Computed values

polar o-ZrO2 with 12.5% of the cations replaced by Cr and 3.12% of the O sites left vacant as compensation, stress-free, one quasi-random Zr28Cr4O62 cell by r²SCAN+rVV10 (remark: not checked against measurements) => calculated band gap (counting any defect levels) 1.97 eV
4-formula-unit SrTiO3 perovskite supercell with 1 Ba substituted for Sr, (001) film clamped to the lattice of SrRuO3, space group Pm by DD-PBE0 on r²SCAN+rVV10 geometries (remark: not checked against measurements; for one orientation of the dopants) => calculated band gap 3.32 eV